Simulation summary

Q: What does harmonic transition-state theory on rev-vdW-DF2 give for CH3C(CH2)C(CH2)(CH3)O(a) → CH3C(CH2)(O)C(CH2)CH2(a) + H(a) on the Ru(10-11) facet (remark: this method missed its lab check on barriers)?
A: The log10 of the forward rate constant in s⁻¹ at 200 °C is 10.3, the log10 of the forward rate constant in s⁻¹ at 300 °C is 10.8, the log10 of the forward rate constant in s⁻¹ at 400 °C is 11.1 and the log10(k_rev/s⁻¹) at 300 °C, per site at unit coverages is 5.7.

Q: What does harmonic transition-state theory on optB88-vdW//rev-vdW-DF2 give for the reaction H2* → 2 H* on Pt(111) (remark: the same calculation in rev-vdW-DF2 missed its lab check on barriers; the path may rise further; probably too high; it probably has a faster way to split; only an estimate, as no saddle converged)?
A: The log10 of the forward rate constant in s⁻¹ at 200 °C is 11.6, the log10 of the forward rate constant in s⁻¹ at 300 °C is 11.7, the log10 of the forward rate constant in s⁻¹ at 400 °C is 11.7, the log10(k_rev/s⁻¹) at 300 °C, per site at unit coverages is 8.1 and the log10 of the reaction probability per incident gas molecule at 300 °C is -0.2.

Q: What does harmonic transition-state theory on optB88-vdW//rev-vdW-DF2 give for Mo(NH2)(OH)*-to-Mo(H2O)(NH)* conversion on Mo/N-terminated beta-Mo2N(001) (remark: the same calculation in rev-vdW-DF2 missed its lab check on barriers; the program warned about an electronic state)?
A: The log10 of the forward rate constant in s⁻¹ at 200 °C is -7.7, the log10 of the forward rate constant in s⁻¹ at 300 °C is -3.9 and the log10 of the forward rate constant in s⁻¹ at 400 °C is -1.3.

Q: What does harmonic transition-state theory on RPBE//rev-vdW-DF2 give for the elementary step SiHBr* + * → SiBr* + H* on Mo3Si(110) with Si termination?
A: The log10 of the forward rate constant in s⁻¹ at 200 °C is 10.4, the log10 of the forward rate constant in s⁻¹ at 300 °C is 10.9 and the log10 of the forward rate constant in s⁻¹ at 400 °C is 11.3.

Task: estimate the harmonic transition-state theory on RPBE//rev-vdW-DF2 result for the reaction N2H4* → 2 NH2* on Mo(110) precovered with 1.7 PhEt per nm² (1.75 nm² cell, PhEt: ethylbenzene) (remark: the search may have missed a lower arrangement of the layer).
Answer: log10 of the forward rate constant in s⁻¹ at 200 °C 11.5, log10 of the forward rate constant in s⁻¹ at 300 °C 11.8, log10 of the forward rate constant in s⁻¹ at 400 °C 12.1 and log10(k_rev/s⁻¹) at 300 °C, per site at unit coverages -12.1

Q: What does harmonic transition-state theory on r2SCAN+rVV10//rev-vdW-DF2 give for Ti(C2H5)Br3* + H* → TiBr3* + C2H6* on Al-terminated Al3Ti(110) (remark: the same calculation in rev-vdW-DF2 missed its lab check on barriers)?
A: The log10 of the forward rate constant in site⁻¹ s⁻¹ at 200 °C and unit coverages is 4.6, the log10 of the forward rate constant in site⁻¹ s⁻¹ at 300 °C and unit coverages is 6.2 and the log10 of the forward rate constant in site⁻¹ s⁻¹ at 400 °C and unit coverages is 7.3.

Task: estimate the harmonic transition-state theory on rev-vdW-DF2 result for the reaction SiBrCH3* → SiCH3* + Br* on Si-terminated C49-TiSi2(021) (axes a < c < b) (remark: this method missed its lab check on barriers; the saddle is mainly another motion than the bond's breaking).
Answer: log10 of the forward rate constant in s⁻¹ at 200 °C 9.1, log10 of the forward rate constant in s⁻¹ at 300 °C 9.6, log10 of the forward rate constant in s⁻¹ at 400 °C 10.0 and log10(k_rev/s⁻¹) at 300 °C, per site at unit coverages 3.3

Task: estimate the harmonic transition-state theory on r2SCAN+rVV10//rev-vdW-DF2 result for the dissociation of adsorbed CH3CH into adsorbed CH3C and H on the Al/Ir-terminated IrAl(110) surface (remark: the same calculation in rev-vdW-DF2 missed its lab check on barriers).
Answer: log10 of the forward rate constant in s⁻¹ at 200 °C 7.7, log10 of the forward rate constant in s⁻¹ at 300 °C 8.7, log10 of the forward rate constant in s⁻¹ at 400 °C 9.4 and log10(k_rev/s⁻¹) at 300 °C, per site at unit coverages 1.2

Q: What does harmonic transition-state theory on r2SCAN+rVV10//rev-vdW-DF2 give for Si(CH3)(CHCH2)* → SiCH3* + CH2CH* on Cu(111) (remark: the same calculation in rev-vdW-DF2 missed its lab check on barriers; the saddle has no imaginary mode on a rigid slab)?
A: The log10 of the forward rate constant in s⁻¹ at 200 °C is 6.8, the log10 of the forward rate constant in s⁻¹ at 300 °C is 7.8, the log10 of the forward rate constant in s⁻¹ at 400 °C is 8.5 and the log10(k_rev/s⁻¹) at 300 °C, per site at unit coverages is 11.8.

Q: What does harmonic transition-state theory on r2SCAN+rVV10//rev-vdW-DF2 give for the reaction Ru(acac)* → Ru(CH3C(O)CC(CH3)O)* + H* on Al-terminated RuAl(100) (acac: acetylacetonate) (remark: the same calculation in rev-vdW-DF2 missed its lab check on barriers; the barrier may be too low, as DFT didn't follow the whole path)?
A: The log10 of the forward rate constant in s⁻¹ at 200 °C is -0.3, the log10 of the forward rate constant in s⁻¹ at 300 °C is 2.1, the log10 of the forward rate constant in s⁻¹ at 400 °C is 3.7 and the log10(k_rev/s⁻¹) at 300 °C, per site at unit coverages is 9.0.

Q: What does harmonic transition-state theory on r2SCAN+rVV10//rev-vdW-DF2 give for the reaction cyclo[CH2CHCHCHCHCH]* → C6H6* + H* on Si-terminated tetragonal MoSi2(112) (remark: the same calculation in rev-vdW-DF2 missed its lab check on barriers)?
A: The log10 of the forward rate constant in s⁻¹ at 200 °C is 7.8, the log10 of the forward rate constant in s⁻¹ at 300 °C is 9.0, the log10 of the forward rate constant in s⁻¹ at 400 °C is 9.9 and the log10(k_rev/s⁻¹) at 300 °C, per site at unit coverages is 5.1.

Q: What does harmonic transition-state theory on r2SCAN+rVV10//rev-vdW-DF2 give for SiClI2_ad → SiI2_ad + Cl_ad on IrSi (011) (Si-terminated, axes b < a < c) (remark: the same calculation in rev-vdW-DF2 missed its lab check on barriers; the saddle has no imaginary mode on a rigid slab)?
A: The log10 of the forward rate constant in s⁻¹ at 200 °C is 11.3, the log10 of the forward rate constant in s⁻¹ at 300 °C is 11.5, the log10 of the forward rate constant in s⁻¹ at 400 °C is 11.7 and the log10(k_rev/s⁻¹) at 300 °C, per site at unit coverages is 4.4.

Task: estimate the harmonic transition-state theory on rev-vdW-DF2 result for CH2NC(CH3)NC* + O* -> CHNC(CH3)NC* + OH* on Rh (111) (remark: this method missed its lab check on barriers).
Answer: log10 of the forward rate constant in site⁻¹ s⁻¹ at 200 °C and unit coverages 3.3, log10 of the forward rate constant in site⁻¹ s⁻¹ at 300 °C and unit coverages 5.0, log10 of the forward rate constant in site⁻¹ s⁻¹ at 400 °C and unit coverages 6.2 and log10(k_rev/s⁻¹) at 300 °C, per site at unit coverages 4.2

Q: What does harmonic transition-state theory on optB88-vdW//rev-vdW-DF2 give for the reaction Ru(cyclo[CH2CHCHCHCHCH])* → Ru* + cyclo[CH2CHCHCHCHCH]* on Ru/Si-terminated CsCl-type RuSi(110) (remark: the same calculation in rev-vdW-DF2 missed its lab check on barriers; a much lower path may exist; DFT didn't follow the whole path)?
A: The log10 of the forward rate constant in s⁻¹ at 200 °C is -6.4, the log10 of the forward rate constant in s⁻¹ at 300 °C is -3.2, the log10 of the forward rate constant in s⁻¹ at 400 °C is -1.0 and the log10(k_rev/s⁻¹) at 300 °C, per site at unit coverages is 7.8.

Task: estimate the harmonic transition-state theory on optB88-vdW//rev-vdW-DF2 result for CH2CH* → CH2* + CH* on TaN(10-11) (ε phase, N-term.) (remark: the same calculation in rev-vdW-DF2 missed its lab check on barriers).
Answer: log10 of the forward rate constant in s⁻¹ at 200 °C 2.9, log10 of the forward rate constant in s⁻¹ at 300 °C 4.8, log10 of the forward rate constant in s⁻¹ at 400 °C 6.1 and log10(k_rev/s⁻¹) at 300 °C, per site at unit coverages -2.0

Q: What does harmonic transition-state theory on r2SCAN+rVV10//rev-vdW-DF2 give for IrO(CH2CHCHCH2)(a) → Ir(CH2CHCHCH2)(a) + O(a) on the Ir(211) facet (remark: the same calculation in rev-vdW-DF2 missed its lab check on barriers; the barrier may be far too high, as the path may not begin at the reactant's lowest pose)?
A: The log10 of the forward rate constant in s⁻¹ at 200 °C is 5.8, the log10 of the forward rate constant in s⁻¹ at 300 °C is 7.1, the log10 of the forward rate constant in s⁻¹ at 400 °C is 8.0 and the log10(k_rev/s⁻¹) at 300 °C, per site at unit coverages is 0.3.

Q: What does harmonic transition-state theory on RPBE//rev-vdW-DF2 give for the reaction TiNF2* + H* → TiNF* + HF* on the N/Ti-terminated TiN(100) surface (remark: freeing the products takes more than this barrier; a reactant or product has no intact minimum)?
A: The log10 of the forward rate constant in site⁻¹ s⁻¹ at 200 °C and unit coverages is -8.8, the log10 of the forward rate constant in site⁻¹ s⁻¹ at 300 °C and unit coverages is -4.9 and the log10 of the forward rate constant in site⁻¹ s⁻¹ at 400 °C and unit coverages is -2.1.

Task: estimate the harmonic transition-state theory on r2SCAN+rVV10//rev-vdW-DF2 result for the reaction CH3C(O)CHC(CH2)O* → CH3C(O)CHCCH2* + O* on Sc/Si-terminated ScSi(010) (axes c < a < b) (remark: the same calculation in rev-vdW-DF2 missed its lab check on barriers; the program warned about an electronic state).
Answer: log10 of the forward rate constant in s⁻¹ at 200 °C -0.6, log10 of the forward rate constant in s⁻¹ at 300 °C 1.7, log10 of the forward rate constant in s⁻¹ at 400 °C 3.4 and log10(k_rev/s⁻¹) at 300 °C, per site at unit coverages 0.9

Task: estimate the harmonic transition-state theory on RPBE//rev-vdW-DF2 result for the elementary step CH3C(CH2)NCHC* + * → CH2C(CH2)NCHC* + H* on NiSi2(111) with Si termination.
Answer: log10 of the forward rate constant in s⁻¹ at 200 °C 4.7, log10 of the forward rate constant in s⁻¹ at 300 °C 6.0, log10 of the forward rate constant in s⁻¹ at 400 °C 7.0 and log10(k_rev/s⁻¹) at 300 °C, per site at unit coverages 4.8

Task: estimate the harmonic transition-state theory on rev-vdW-DF2 result for the dissociation AlH2(Me-amd)* → AlH2* + Me-amd* on the Al/Sc-terminated Al3Sc(111) surface (Me-amd: N,N'-dimethylacetamidinate) (remark: this method missed its lab check on barriers; DFT didn't follow the whole path).
Answer: log10 of the forward rate constant in s⁻¹ at 200 °C 11.1, log10 of the forward rate constant in s⁻¹ at 300 °C 11.8, log10 of the forward rate constant in s⁻¹ at 400 °C 12.3, log10(k_rev/s⁻¹) at 300 °C, per site at unit coverages 7.1 and log10 of the reaction probability per incident gas molecule at 300 °C 0.0

Q: What does harmonic transition-state theory on r2SCAN+rVV10//rev-vdW-DF2 give for the dissociation of adsorbed CCN into adsorbed C2 and N on the Al/Rh-terminated RhAl(110) surface (remark: the same calculation in rev-vdW-DF2 missed its lab check on barriers)?
A: The log10 of the forward rate constant in s⁻¹ at 200 °C is -8.8, the log10 of the forward rate constant in s⁻¹ at 300 °C is -5.1, the log10 of the forward rate constant in s⁻¹ at 400 °C is -2.6 and the log10(k_rev/s⁻¹) at 300 °C, per site at unit coverages is -7.3.

Q: What does harmonic transition-state theory on RPBE//rev-vdW-DF2 give for Ti(CH3)Br3* → TiBr3* + CH3* on Al-terminated γ-TiAl(110)?
A: The log10 of the forward rate constant in s⁻¹ at 200 °C is 7.9, the log10 of the forward rate constant in s⁻¹ at 300 °C is 9.0 and the log10 of the forward rate constant in s⁻¹ at 400 °C is 9.7.

Task: estimate the harmonic transition-state theory on r2SCAN+rVV10//rev-vdW-DF2 result for SiH3I_ad → SiH3_ad + I_ad on PtSi (011) (Si-terminated, axes b < a < c) (remark: the same calculation in rev-vdW-DF2 missed its lab check on barriers).
Answer: log10 of the forward rate constant in s⁻¹ at 200 °C 11.2, log10 of the forward rate constant in s⁻¹ at 300 °C 11.3, log10 of the forward rate constant in s⁻¹ at 400 °C 11.4, log10(k_rev/s⁻¹) at 300 °C, per site at unit coverages -2.5 and log10 of the reaction probability per incident gas molecule at 300 °C -0.2

Task: estimate the harmonic transition-state theory on r2SCAN+rVV10//rev-vdW-DF2 result for the reaction H2* + Cl* → HCl* + H* on Al-terminated θ-CuAl2(001) (remark: the same calculation in rev-vdW-DF2 missed its lab check on barriers).
Answer: log10 of the forward rate constant in site⁻¹ s⁻¹ at 200 °C and unit coverages -4.1, log10 of the forward rate constant in site⁻¹ s⁻¹ at 300 °C and unit coverages -1.5, log10 of the forward rate constant in site⁻¹ s⁻¹ at 400 °C and unit coverages 0.2 and log10(k_rev/s⁻¹) at 300 °C, per site at unit coverages 13.1

Q: What does harmonic transition-state theory on rev-vdW-DF2 give for the reaction N2O* → NO* + N* on Co(0001) (remark: this method missed its lab check on barriers)?
A: The log10 of the forward rate constant in s⁻¹ at 200 °C is 9.4, the log10 of the forward rate constant in s⁻¹ at 300 °C is 10.0, the log10 of the forward rate constant in s⁻¹ at 400 °C is 10.4, the log10(k_rev/s⁻¹) at 300 °C, per site at unit coverages is -5.3 and the log10 of the reaction probability per incident gas molecule at 300 °C is -0.1.